Relaxed structures from a DFT study of these cases:
- an N dangling bond (backed by three Ga) with added F near the interface of SiO2 on the polar faces of GaN
- an N dangling bond (backed by three Ga) near the interface of SiO2 on the polar faces of GaN

They can include metastable forms and reference structures, such as a clean host or a free molecule. Learned potentials proposed many of the starting structures, and made any amorphous part.

A periodic cell (FGa79H5N75O73Si33), relaxed in r2SCAN:
266
Lattice="11.4786 0 0 -0.4415 11.4701 0 0.483 -0.349 25.1699" pbc="T T T"
N 2.325 8.829 0.448
N 8.47 7.212 0.506
N 4.588 11.127 0.609
N 9.39 4.195 0.691
N 6.248 4.89 0.739
N 3.212 5.727 0.687
N 0.128 6.478 0.704
N 5.428 8.025 0.695
N 1.876 0.484 0.813
N 10.719 9.572 0.808
N 7.719 10.366 0.848
N 10.329 1.201 0.878
N 7.205 1.935 0.892
N 4.112 2.734 0.968
N 1.019 3.49 1.01
Ga 10.267 7.744 1.24
Ga 4.08 9.353 1.224
Ga 3.707 0.895 1.341
Ga 8.014 5.442 1.257
Ga 1.886 7.06 1.265
Ga 7.211 8.557 1.33
Ga 1.045 10.093 1.284
Ga 6.757 0.124 1.387
Ga 8.989 2.439 1.421
Ga 11.09 4.781 1.397
Ga 4.995 6.214 1.356
Ga 0.559 1.668 1.531
Ga 5.888 3.193 1.518
Ga 2.817 4.024 1.491
Ga 9.462 10.898 1.473
N 10.259 7.781 3.235
N 4.098 9.323 3.223
N 6.755 0.127 3.346
N 3.677 0.897 3.326
N 11.146 4.732 3.344
N 8.063 5.5 3.251
N 4.986 6.262 3.303
N 1.903 7.046 3.251
N 7.198 8.541 3.281
N 1.028 10.078 3.261
N 0.586 1.678 3.441
N 8.959 2.442 3.379
N 5.873 3.195 3.434
N 2.781 3.988 3.409
N 9.424 10.853 3.403
Ga 0.126 6.535 3.914
Ga 8.515 7.265 3.933
Ga 5.42 8.054 3.92
Ga 2.351 8.822 3.923
Ga 10.749 9.548 3.935
Ga 1.919 0.373 3.972
Ga 10.286 1.171 4.031
Ga 7.197 1.906 4.006
Ga 4.095 2.677 4.014
Ga 1.004 3.479 4.013
Ga 9.37 4.242 3.97
Ga 6.317 5.004 3.975
Ga 3.224 5.787 3.967
Ga 7.642 10.321 3.966
Ga 4.546 11.085 3.958
N 1.9 0.379 5.924
N 7.179 1.916 5.944
N 1.001 3.463 5.939
N 9.373 4.244 5.919
N 6.308 5.004 5.925
N 3.235 5.768 5.908
N 0.132 6.524 5.884
N 8.511 7.276 5.898
N 5.431 8.05 5.894
N 2.353 8.83 5.889
N 10.753 9.559 5.893
N 7.641 10.324 5.923
N 4.549 11.091 5.923
N 10.289 1.163 5.975
N 4.084 2.691 5.961
Ga 8.942 2.451 6.544
Ga 11.15 4.733 6.536
Ga 1.911 7.043 6.511
Ga 10.274 7.794 6.537
Ga 9.419 10.817 6.547
Ga 6.76 0.128 6.567
Ga 3.657 0.89 6.563
Ga 0.599 1.67 6.571
Ga 5.865 3.217 6.559
Ga 2.757 3.995 6.562
Ga 8.056 5.51 6.593
Ga 4.992 6.274 6.578
Ga 7.193 8.547 6.567
Ga 4.116 9.311 6.57
Ga 1.019 10.079 6.577
N 1.934 7.043 8.438
N 6.769 0.133 8.525
N 3.648 0.896 8.513
N 0.612 1.664 8.528
N 8.926 2.449 8.47
N 5.85 3.225 8.505
N 2.723 4.007 8.502
N 11.145 4.712 8.479
N 4.995 6.269 8.54
N 10.267 7.795 8.491
N 7.202 8.553 8.534
N 4.132 9.311 8.546
N 9.44 10.806 8.497
N 8.037 5.505 8.558
N 1.02 10.087 8.555
Ga 10.273 1.168 9.021
Ga 0.164 6.518 9.004
Ga 7.168 1.943 9.136
Ga 4.055 2.724 9.067
Ga 9.377 4.216 9.134
Ga 2.341 8.792 9.148
Ga 4.551 11.126 9.129
Ga 1.912 0.392 9.234
Ga 0.981 3.456 9.191
Ga 6.269 4.98 9.244
Ga 3.219 5.77 9.182
Ga 8.516 7.28 9.2
Ga 5.465 8.024 9.209
Ga 10.751 9.538 9.212
Ga 7.679 10.336 9.17
N 10.237 1.179 10.898
N 0.229 6.518 10.869
N 3.991 2.756 10.95
N 7.129 1.951 11.084
N 9.36 4.201 11.073
N 3.23 5.763 11.105
N 2.378 8.796 11.097
N 7.745 10.362 11.118
N 4.539 11.147 11.111
N 0.904 3.427 11.215
N 8.514 7.265 11.177
N 5.489 8.047 11.23
N 1.933 0.403 11.291
N 6.219 4.952 11.256
N 10.795 9.482 11.251
Ga 4.133 9.337 11.49
Ga 11.109 4.84 11.609
Ga 6.804 0.155 11.704
Ga 3.753 1.044 11.746
Ga 0.437 1.569 11.711
Ga 8.925 2.411 11.671
Ga 5.723 3.115 11.729
Ga 10.353 7.591 11.675
Ga 9.541 10.903 11.684
Ga 2.723 3.996 11.797
Ga 8.02 5.445 11.771
Ga 1.898 6.996 11.791
Ga 7.276 8.613 11.889
Ga 1.099 10.03 11.922
Ga 4.917 6.264 11.963
O 10.631 6.042 13.058
O 10.964 0.324 13.191
O 4.886 2.035 13.205
H 2.741 3.936 13.32
H 1.68 6.929 13.299
O 6.649 -0.173 13.443
O 8.936 1.981 13.433
O 8.18 5.305 13.561
O 7.412 8.928 13.684
O 1.461 9.764 13.669
O 4.801 6.376 13.788
Si 9.603 5.577 14.244
Si 9.825 0.922 14.258
Si 7.078 10.347 14.405
O 8.503 11.112 14.749
Si 4.962 2.419 14.809
O 6.057 3.637 14.864
O 3.16 8.076 14.91
Si 2.386 9.497 14.945
O 3.552 10.642 14.945
O 10.138 4.242 14.956
Si 3.93 6.669 15.118
O 3.51 2.902 15.327
O 2.818 5.479 15.314
O 9.626 6.824 15.276
O 10.579 1.675 15.473
O 5.441 1.195 15.738
O 0.98 3.497 15.669
O 6.104 10.229 15.709
Si 10.892 3.203 15.932
Si 2.492 4.014 15.922
O 7.365 5.846 16.025
Si 4.741 11.075 15.969
Si 6.775 4.317 16.154
O 1.541 9.58 16.307
Si 8.517 6.947 16.434
O 4.78 6.782 16.535
O 8.189 8.527 16.647
O 7.904 3.299 16.692
O 10.499 9.887 16.843
O 5.618 4.438 17.291
O 10.349 3.356 17.469
O 2.622 4.097 17.506
Si 0.487 9.587 17.505
Si 9.021 9.658 17.478
O 4.228 10.796 17.476
O 8.103 10.978 17.668
Si 5.259 5.927 17.852
O 9.108 6.473 17.863
Si 8.816 3.206 18.039
O 0.492 8.142 18.261
O 0.906 10.766 18.553
O 6.59 6.426 18.682
O 8.567 1.821 18.815
Si 2.732 4.854 18.911
O 4.049 5.808 18.91
Si 4.87 -0.185 19.008
Si 8.002 0.319 18.98
O 9.376 9.205 19
O 6.412 0.272 19.132
O 8.348 4.363 19.083
Si 8.126 5.971 19.055
O 1.435 5.785 19.179
O 3.982 1.152 19.259
Si 0.971 7.288 19.558
O 2.883 3.645 19.951
O 4.024 10.039 19.989
Si 1.197 -0.16 20.083
O 2.258 8.042 20.174
O 1.65 1.379 20.29
Si 3.123 2.089 20.278
O 8.144 11.086 20.327
O 8.589 6.623 20.45
Si 9.425 10.108 20.355
O 10.693 11.095 20.498
O 11.221 7.145 20.63
Si 2.87 9.345 20.913
O 1.686 10.436 21.07
Si 9.761 7.37 21.284
O 9.456 8.952 21.469
O 3.98 2.197 21.642
O 5.333 0.035 22.337
O 3.263 8.838 22.411
Si 4.833 1.486 22.795
O 9.659 6.767 22.809
O 2.365 5.197 23.399
O 5.734 8.976 23.415
O 1.1 0.986 23.525
O 4.93 4.48 23.48
O 11.037 4.64 23.501
O 1.1 7.677 23.538
O 6.056 2.239 23.56
O 9.807 2.236 23.61
O 8.367 4.409 23.63
O 6.983 6.562 23.654
O 7.782 -0.236 23.81
O 4.306 6.932 23.824
O 8.305 8.636 23.837
Si 2.346 8.651 23.758
O 9.899 10.64 23.829
Ga 5.593 10.714 23.786
O 3.695 1.076 23.942
Ga 0.773 5.903 23.896
Si 8.538 7.054 23.934
O 1.79 10.166 23.883
Si 9.808 3.778 24.027
Ga 6.607 4.005 23.952
Si 3.784 5.402 24.045
Ga 10.876 0.881 24.06
Si 5.763 7.575 24.094
Si 2.328 0.265 24.205
Si 8.434 10.171 24.244
F 1.607 3.124 24.733
H 7.655 1.549 25.035
H 11.145 9.331 24.959
H 4.647 2.422 25.122

A periodic cell (FGa79H5N75O73Si33, charge +1, net moment 1 μB), relaxed in r2SCAN:
266
Lattice="11.4786 0 0 -0.4415 11.4701 0 0.483 -0.349 25.1699" pbc="T T T"
N 2.324 8.832 0.447
N 8.469 7.216 0.509
N 4.588 11.131 0.614
N 9.389 4.199 0.694
N 6.248 4.896 0.741
N 3.213 5.729 0.69
N 0.128 6.48 0.705
N 5.427 8.029 0.697
N 1.877 0.487 0.815
N 10.718 9.574 0.812
N 10.329 1.203 0.881
N 7.205 1.939 0.894
N 7.719 10.37 0.851
N 4.109 2.736 0.965
N 1.023 3.493 1.015
Ga 10.267 7.747 1.24
Ga 4.078 9.355 1.225
Ga 3.705 0.897 1.345
Ga 8.017 5.447 1.262
Ga 1.884 7.064 1.265
Ga 7.211 8.561 1.332
Ga 1.043 10.095 1.287
Ga 6.759 0.128 1.392
Ga 8.991 2.443 1.423
Ga 11.092 4.784 1.397
Ga 4.994 6.221 1.36
Ga 0.558 1.671 1.533
Ga 5.887 3.196 1.516
Ga 2.817 4.028 1.498
Ga 9.461 10.901 1.476
N 10.26 7.783 3.239
N 4.098 9.326 3.226
N 6.755 0.131 3.35
N 3.678 0.901 3.33
N 11.148 4.735 3.347
N 8.063 5.503 3.256
N 4.987 6.265 3.308
N 1.904 7.049 3.255
N 7.198 8.544 3.285
N 1.03 10.081 3.265
N 0.587 1.681 3.445
N 8.96 2.445 3.383
N 5.873 3.199 3.434
N 2.784 3.991 3.417
N 9.424 10.856 3.407
Ga 0.126 6.538 3.914
Ga 8.516 7.269 3.935
Ga 5.421 8.058 3.922
Ga 2.351 8.825 3.925
Ga 10.75 9.551 3.935
Ga 1.92 0.376 3.974
Ga 10.286 1.174 4.033
Ga 7.198 1.91 4.007
Ga 4.098 2.679 4.017
Ga 1.005 3.482 4.014
Ga 9.372 4.245 3.972
Ga 6.318 5.006 3.977
Ga 3.225 5.791 3.97
Ga 7.643 10.324 3.968
Ga 4.547 11.089 3.959
N 1.902 0.383 5.928
N 7.181 1.92 5.946
N 1.004 3.466 5.946
N 9.376 4.247 5.924
N 6.309 5.007 5.93
N 3.236 5.771 5.917
N 0.134 6.527 5.89
N 8.513 7.279 5.902
N 5.432 8.052 5.899
N 2.355 8.832 5.896
N 10.754 9.562 5.896
N 7.642 10.327 5.926
N 4.551 11.094 5.926
N 10.291 1.166 5.978
N 4.086 2.694 5.967
Ga 8.944 2.453 6.546
Ga 11.152 4.736 6.536
Ga 1.911 7.047 6.51
Ga 10.274 7.798 6.536
Ga 9.42 10.821 6.548
Ga 6.763 0.131 6.568
Ga 3.659 0.892 6.564
Ga 0.6 1.672 6.573
Ga 5.869 3.219 6.56
Ga 2.76 3.996 6.561
Ga 8.059 5.514 6.595
Ga 4.994 6.278 6.578
Ga 7.195 8.551 6.569
Ga 4.119 9.315 6.571
Ga 1.019 10.084 6.577
N 1.935 7.047 8.449
N 6.772 0.136 8.527
N 3.65 0.898 8.516
N 0.614 1.667 8.532
N 8.929 2.452 8.473
N 5.854 3.226 8.509
N 2.725 4.008 8.511
N 11.148 4.715 8.489
N 10.269 7.798 8.495
N 7.204 8.555 8.537
N 9.442 10.809 8.499
N 8.039 5.507 8.561
N 4.995 6.27 8.55
N 4.135 9.314 8.55
N 1.022 10.092 8.559
Ga 10.274 1.17 9.023
Ga 0.159 6.522 8.998
Ga 7.172 1.943 9.138
Ga 4.062 2.722 9.065
Ga 9.377 4.216 9.137
Ga 2.345 8.805 9.141
Ga 4.556 11.13 9.131
Ga 1.915 0.396 9.239
Ga 0.981 3.454 9.193
Ga 6.274 4.979 9.246
Ga 3.221 5.77 9.169
Ga 8.517 7.283 9.201
Ga 5.469 8.029 9.213
Ga 10.752 9.544 9.213
Ga 7.681 10.339 9.172
N 10.24 1.182 10.9
N 0.233 6.524 10.874
N 3.997 2.756 10.951
N 7.133 1.952 11.086
N 9.368 4.203 11.076
N 3.237 5.761 11.119
N 2.384 8.805 11.101
N 7.748 10.363 11.12
N 4.544 11.15 11.112
N 0.909 3.428 11.228
N 8.518 7.266 11.178
N 5.493 8.048 11.233
N 1.938 0.408 11.297
N 6.225 4.95 11.257
N 10.796 9.486 11.252
Ga 4.146 9.345 11.499
Ga 11.111 4.839 11.619
Ga 6.81 0.157 11.71
Ga 0.435 1.564 11.726
Ga 8.928 2.412 11.676
Ga 5.732 3.113 11.735
Ga 1.906 7.013 11.734
Ga 10.349 7.602 11.681
Ga 9.54 10.907 11.688
Ga 3.76 1.043 11.754
Ga 2.731 3.984 11.781
Ga 8.026 5.447 11.771
Ga 7.281 8.615 11.893
Ga 1.093 10.042 11.926
Ga 4.941 6.267 11.968
O 10.657 6.05 13.066
O 10.97 0.33 13.192
O 4.888 2.026 13.201
H 2.766 3.941 13.313
H 1.707 6.923 13.274
O 8.933 1.975 13.434
O 6.202 11.28 13.444
O 8.198 5.306 13.557
O 7.413 8.916 13.686
O 1.441 9.744 13.668
O 4.82 6.368 13.787
Si 9.616 5.576 14.249
Si 9.823 0.918 14.262
Si 7.079 10.336 14.407
O 8.505 11.101 14.739
Si 4.963 2.407 14.809
O 6.055 3.626 14.862
O 10.151 4.236 14.946
O 3.125 8.041 14.862
Si 2.374 9.478 14.941
O 3.554 10.606 14.936
Si 3.924 6.651 15.103
O 3.504 2.892 15.312
O 2.804 5.457 15.251
O 9.632 6.82 15.281
O 10.57 1.668 15.48
O 5.427 1.176 15.732
O 0.979 3.476 15.67
O 6.103 10.217 15.71
Si 10.888 3.195 15.937
Si 2.487 4.005 15.907
O 7.36 5.846 16.014
Si 4.736 11.054 15.967
Si 6.773 4.315 16.152
O 1.542 9.553 16.307
Si 8.514 6.943 16.433
O 4.749 6.768 16.528
O 8.186 8.523 16.64
O 7.904 3.299 16.687
O 10.499 9.873 16.838
O 5.614 4.438 17.284
O 10.345 3.359 17.469
O 2.634 4.139 17.483
Si 0.483 9.572 17.504
Si 9.02 9.651 17.474
O 4.218 10.775 17.471
O 8.105 10.974 17.659
Si 5.254 5.925 17.85
O 9.104 6.467 17.861
Si 8.811 3.205 18.039
O 0.491 8.13 18.263
O 0.906 10.752 18.548
O 6.587 6.429 18.67
O 8.562 1.818 18.809
Si 2.733 4.863 18.907
O 4.052 5.812 18.918
Si 4.866 -0.194 18.999
Si 7.999 0.314 18.97
O 9.371 9.197 18.997
O 6.407 0.267 19.115
O 8.337 4.36 19.082
Si 8.12 5.969 19.054
O 3.975 1.142 19.245
O 1.435 5.783 19.19
Si 0.965 7.285 19.566
O 2.883 3.635 19.924
O 4.024 10.042 19.998
Si 1.187 -0.166 20.073
O 2.25 8.043 20.186
O 1.633 1.378 20.266
Si 3.107 2.079 20.253
Si 9.415 10.102 20.35
O 8.135 11.081 20.319
O 8.582 6.617 20.451
O 10.686 11.086 20.493
O 11.215 7.143 20.635
Si 2.863 9.35 20.914
O 1.684 10.447 21.069
Si 9.753 7.368 21.283
O 9.442 8.95 21.468
O 3.949 2.179 21.631
O 5.386 0.061 22.331
O 3.259 8.861 22.421
Si 4.814 1.493 22.781
O 9.658 6.77 22.813
O 2.364 5.191 23.401
O 5.724 8.98 23.418
O 1.099 1.002 23.532
O 6.028 2.268 23.545
O 4.929 4.476 23.48
O 11.043 4.631 23.504
O 1.1 7.671 23.533
O 9.795 2.233 23.621
O 8.374 4.415 23.627
O 6.982 6.559 23.66
O 7.779 -0.23 23.817
O 4.312 6.923 23.817
O 8.29 8.639 23.841
Si 2.333 8.656 23.759
O 9.897 10.64 23.831
Ga 5.593 10.714 23.804
O 3.702 1.038 23.928
Ga 0.772 5.901 23.893
Si 8.538 7.057 23.937
O 1.754 10.163 23.891
Si 9.81 3.776 24.03
Ga 6.619 4.044 23.955
Ga 10.872 0.882 24.059
Si 3.779 5.401 24.05
Si 5.763 7.578 24.095
Si 2.316 0.26 24.207
Si 8.432 10.174 24.247
F 1.633 3.127 24.741
H 7.668 1.55 25.038
H 11.144 9.336 24.964
H 4.64 2.427 25.119

A periodic cell (FGa79H5N75O73Si33), relaxed in HSE06:
266
Lattice="11.4786 0 0 -0.4415 11.4701 0 0.483 -0.349 25.1699" pbc="T T T"
N 8.471 7.223 0.513
N 2.332 8.834 0.469
N 4.589 11.135 0.63
N 9.394 4.204 0.704
N 3.219 5.733 0.7
N 0.133 6.485 0.722
N 5.43 8.031 0.712
N 1.881 0.487 0.827
N 6.249 4.896 0.751
N 10.724 9.58 0.818
N 10.33 1.209 0.891
N 7.208 1.942 0.908
N 7.719 10.371 0.866
N 4.116 2.736 0.983
N 1.02 3.494 0.998
Ga 10.271 7.753 1.249
Ga 4.083 9.36 1.239
Ga 8.016 5.451 1.261
Ga 1.891 7.067 1.278
Ga 7.214 8.562 1.34
Ga 1.05 10.096 1.293
Ga 6.758 0.132 1.401
Ga 3.709 0.9 1.36
Ga 8.991 2.448 1.43
Ga 11.095 4.787 1.409
Ga 4.998 6.219 1.367
Ga 0.561 1.675 1.538
Ga 5.89 3.199 1.529
Ga 2.817 4.027 1.493
Ga 9.465 10.905 1.48
N 10.26 7.787 3.243
N 4.1 9.329 3.236
N 3.678 0.902 3.34
N 8.064 5.507 3.256
N 4.987 6.268 3.312
N 1.905 7.052 3.262
N 7.199 8.546 3.29
N 1.03 10.083 3.269
N 6.756 0.134 3.357
N 0.587 1.684 3.446
N 8.96 2.449 3.387
N 5.874 3.203 3.443
N 2.78 3.993 3.41
N 11.148 4.739 3.352
N 9.425 10.86 3.409
Ga 0.127 6.541 3.919
Ga 8.516 7.271 3.938
Ga 5.421 8.06 3.927
Ga 2.352 8.828 3.93
Ga 10.75 9.555 3.939
Ga 1.919 0.379 3.978
Ga 10.287 1.178 4.034
Ga 7.198 1.913 4.012
Ga 4.096 2.685 4.019
Ga 1.005 3.485 4.018
Ga 9.371 4.25 3.974
Ga 6.319 5.011 3.98
Ga 3.225 5.791 3.971
Ga 7.644 10.327 3.971
Ga 4.548 11.091 3.967
N 1.9 0.385 5.927
N 7.179 1.924 5.947
N 1.001 3.469 5.942
N 9.373 4.251 5.921
N 6.308 5.011 5.928
N 3.234 5.773 5.91
N 0.131 6.531 5.887
N 8.511 7.283 5.901
N 5.43 8.056 5.899
N 2.353 8.835 5.894
N 10.752 9.564 5.896
N 7.641 10.33 5.926
N 4.549 11.097 5.929
N 10.289 1.169 5.977
N 4.083 2.698 5.964
Ga 8.942 2.458 6.543
Ga 11.149 4.74 6.536
Ga 1.91 7.048 6.512
Ga 10.274 7.8 6.539
Ga 9.42 10.823 6.546
Ga 6.761 0.135 6.567
Ga 3.656 0.897 6.562
Ga 0.598 1.676 6.572
Ga 5.865 3.225 6.559
Ga 2.756 4.001 6.563
Ga 8.056 5.517 6.594
Ga 4.991 6.279 6.578
Ga 7.193 8.553 6.568
Ga 4.116 9.316 6.573
Ga 1.018 10.085 6.577
N 1.93 7.049 8.438
N 6.768 0.14 8.522
N 3.646 0.903 8.511
N 0.611 1.67 8.526
N 8.925 2.456 8.468
N 5.849 3.232 8.504
N 2.721 4.013 8.501
N 11.143 4.718 8.478
N 4.993 6.275 8.538
N 10.265 7.801 8.492
N 7.201 8.559 8.533
N 4.13 9.316 8.548
N 9.439 10.811 8.495
N 8.034 5.512 8.557
N 1.018 10.093 8.552
Ga 10.272 1.174 9.013
Ga 0.16 6.523 9.002
Ga 7.167 1.95 9.129
Ga 4.054 2.731 9.061
Ga 9.374 4.224 9.129
Ga 2.337 8.799 9.143
Ga 4.55 11.134 9.122
Ga 1.91 0.397 9.229
Ga 0.978 3.462 9.187
Ga 6.267 4.987 9.242
Ga 3.218 5.776 9.178
Ga 8.514 7.286 9.197
Ga 5.465 8.028 9.204
Ga 10.751 9.545 9.208
Ga 7.678 10.343 9.163
N 10.235 1.186 10.888
N 3.989 2.761 10.943
N 0.221 6.524 10.867
N 7.126 1.959 11.075
N 9.357 4.209 11.066
N 3.227 5.769 11.1
N 2.376 8.804 11.09
N 7.744 10.371 11.109
N 4.536 11.153 11.102
N 0.897 3.432 11.207
N 8.51 7.273 11.173
N 5.486 8.054 11.222
N 10.792 9.488 11.245
N 1.931 0.408 11.283
N 6.216 4.958 11.254
Ga 4.131 9.344 11.467
Ga 11.103 4.846 11.603
Ga 6.801 0.162 11.691
Ga 3.75 1.05 11.73
Ga 0.436 1.576 11.696
Ga 8.923 2.417 11.656
Ga 5.72 3.121 11.719
Ga 10.348 7.598 11.667
Ga 9.541 10.911 11.672
Ga 2.717 4.001 11.783
Ga 8.02 5.452 11.767
Ga 1.894 7.003 11.779
Ga 7.271 8.623 11.878
Ga 1.096 10.036 11.919
Ga 4.912 6.271 11.96
O 10.622 6.047 13.054
O 10.96 0.336 13.174
O 4.876 2.053 13.198
H 2.729 3.931 13.312
H 1.671 6.939 13.292
O 6.645 -0.156 13.43
O 8.946 1.995 13.417
O 8.183 5.307 13.556
O 7.401 8.951 13.668
O 1.47 9.764 13.663
O 4.778 6.394 13.783
Si 9.824 0.933 14.241
Si 9.6 5.58 14.243
Si 7.072 10.367 14.388
O 8.498 11.127 14.726
Si 4.946 2.42 14.804
O 6.043 3.631 14.88
O 3.13 8.063 14.934
O 10.139 4.252 14.961
Si 2.372 9.488 14.952
O 3.546 10.619 14.962
Si 3.912 6.663 15.12
O 3.494 2.902 15.32
O 2.806 5.469 15.302
O 9.609 6.821 15.28
O 10.576 1.681 15.457
O 5.412 1.19 15.727
O 0.969 3.493 15.678
O 6.106 10.247 15.695
Si 10.882 3.202 15.931
Si 2.48 4.012 15.919
O 7.353 5.835 16.03
Si 4.736 11.072 15.969
Si 6.763 4.308 16.167
O 1.514 9.582 16.303
Si 8.503 6.934 16.44
O 4.765 6.76 16.536
O 7.894 3.295 16.702
O 8.177 8.51 16.665
O 10.481 9.869 16.849
O 5.614 4.428 17.305
O 10.336 3.342 17.466
O 2.617 4.106 17.5
Si 0.469 9.576 17.505
Si 9.008 9.643 17.489
O 4.245 10.794 17.481
O 8.094 10.962 17.68
Si 5.249 5.916 17.856
O 9.093 6.453 17.865
Si 8.808 3.196 18.044
O 0.489 8.131 18.261
O 0.885 10.755 18.55
O 6.58 6.411 18.688
O 8.557 1.811 18.814
Si 2.724 4.846 18.911
O 4.041 5.797 18.916
Si 4.874 -0.197 19.015
Si 8 0.309 18.988
O 9.373 9.202 19.009
O 8.344 4.35 19.092
Si 8.114 5.956 19.059
O 6.414 0.256 19.155
O 1.427 5.774 19.187
O 3.988 1.138 19.267
Si 0.962 7.278 19.558
O 2.873 3.627 19.937
O 4.02 10.026 19.989
Si 1.194 -0.175 20.08
O 2.251 8.028 20.167
O 1.656 1.361 20.289
Si 3.124 2.077 20.276
O 8.15 11.087 20.333
O 8.582 6.613 20.448
Si 9.424 10.105 20.359
O 10.694 11.085 20.506
O 11.211 7.141 20.628
Si 2.865 9.327 20.906
O 1.681 10.415 21.057
Si 9.75 7.365 21.281
O 9.448 8.946 21.468
O 3.978 2.198 21.639
O 5.325 0.052 22.37
O 3.261 8.817 22.399
Si 4.823 1.504 22.806
O 9.638 6.777 22.809
O 2.373 5.198 23.427
O 5.721 8.989 23.444
O 1.099 0.961 23.549
O 4.947 4.529 23.48
O 11.031 4.669 23.52
O 6.037 2.268 23.569
O 9.826 2.257 23.621
O 1.12 7.684 23.567
O 8.37 4.42 23.653
O 6.976 6.578 23.67
O 7.777 -0.227 23.842
Si 2.375 8.645 23.769
Ga 5.59 10.728 23.808
Ga 0.785 5.912 23.915
O 4.292 6.959 23.855
Si 8.53 7.066 23.943
O 8.293 8.647 23.851
O 1.858 10.173 23.893
O 9.888 10.648 23.856
O 3.685 1.11 23.956
Si 9.812 3.794 24.042
Ga 6.608 4.021 23.961
Ga 10.873 0.887 24.072
Si 3.791 5.42 24.062
Si 5.76 7.589 24.115
Si 2.341 0.267 24.222
Si 8.427 10.178 24.268
F 1.575 3.121 24.748
H 11.147 9.339 24.972
H 7.658 1.552 25.054
H 4.653 2.411 25.137
